Compound; Space group; Method; Permittivity at 633 nm (ε1); Permittivity at 633 nm (ε2)
ScHf₂Ni₄Si₄; Immm; r2SCAN meta-GGA; 5.4; 20